{"formula": "the reaction Si3H8* → SiH3SiHSiH3* + H* on Si-terminated CoSi2(111) precovered with 3.6 CO per nm²", "case": "1.12 nm² cell", "xc": "r2SCAN+rVV10//rev-vdW-DF2", "remark": "the same calculation in rev-vdW-DF2 missed its lab check on clean surfaces' barriers; any barrier to entering the layer is left out", "transition-state energy referenced to the vapor-phase reactant [eV]": 0.01}
{"formula": "fragmentation of surface-bound Si₃H₈ into SiH₃SiH₂ and SiH₃ adsorbates on Si-terminated NbSi₂(101̄2) after preadsorption of 9.1 × 10¹⁴ Cl atoms/cm²", "case": "slab area 1.53 × 10⁻¹⁴ cm² per cell", "xc": "r2SCAN+rVV10//rev-vdW-DF2", "remark": "the same calculation in rev-vdW-DF2 missed its lab check on clean surfaces' barriers; the layer has a lower arrangement that the search missed; the surface itself rearranges; the layer rearranges into a higher form than its reference, and a lower one may exist; the search may have missed a lower arrangement of the layer; may include a further rebuilding of the surface; getting through the layer probably has a higher barrier; only an estimate, as no saddle converged", "transition-state energy referenced to the vapor-phase reactant [eV]": 1.23}
{"formula": "the reaction MoH2Cp2* → MoHCp2* + H* on Mo(111)", "xc": "r2SCAN+rVV10//rev-vdW-DF2", "remark": "the same calculation in rev-vdW-DF2 missed its lab check; it probably has a faster way to split", "transition-state energy referenced to the vapor-phase reactant [eV]": -5.75}
{"formula": "reaction SiCl₄* → SiCl₃* + Cl* on Co/Si-terminated CoSi(100) precovered with 1.9 (EtCp) per nm²", "case": "slab area 1.56 × 10⁻¹⁴ cm² per cell", "xc": "optB88-vdW//rev-vdW-DF2", "remark": "the same calculation in rev-vdW-DF2 missed its lab check on clean surfaces' barriers; any barrier to entering the layer is left out; DFT didn't follow the whole path", "transition-state energy referenced to the vapor-phase reactant [eV]": -0.25}
{"formula": "reaction Ru(tmm)(CO)3* → Ru(tmm)(CO)2* + CO* on Ru(10-15) precovered with 8.9 O per nm²", "case": "1.69 nm² cell, tmm: trimethylenemethane", "xc": "optB88-vdW//rev-vdW-DF2", "remark": "the same calculation in rev-vdW-DF2 missed its lab check on clean surfaces' barriers; the layer has a lower arrangement that the search missed; the barrier may be far too high, as the path may not begin at the reactant's lowest pose; the layer rearranges into a higher form than its reference, and a lower one may exist; the search may have missed a lower arrangement of the layer", "transition-state energy referenced to the vapor-phase reactant [eV]": -2.29}
{"formula": "reaction Al(N(CH3)2)3* → Al(N(CH3)2)2* + N(CH3)2* on Al/Ni-terminated NiAl(110) precovered with 3.0 (EtCp) per nm²", "case": "slab area 1.64 × 10⁻¹⁴ cm² per cell", "xc": "rev-vdW-DF2", "remark": "this method missed its lab check on clean surfaces' barriers; the layer rearranges into a higher form than its reference, and a lower one may exist", "transition-state energy referenced to the vapor-phase reactant [eV]": 1.20}
{"formula": "the reaction Ti(N(CH3)2)3(Cp)* → Ti(N(CH3)2)2(Cp)* + N(CH3)2* on Si/Ti-terminated C54-TiSi2(131) (axes a < b < c)", "xc": "rev-vdW-DF2", "remark": "this method missed its lab check", "transition-state energy referenced to the vapor-phase reactant [eV]": -1.13}
{"formula": "reaction Ir(EtCp)(CO)2* → Ir(EtCp)(CO)* + CO* on Ir(111) precovered with 1.9 (EtCp) per nm²", "case": "slab area 1.61 × 10⁻¹⁴ cm² per cell", "xc": "r2SCAN+rVV10//rev-vdW-DF2", "remark": "the same calculation in rev-vdW-DF2 missed its lab check on clean surfaces' barriers", "transition-state energy referenced to the vapor-phase reactant [eV]": -3.19}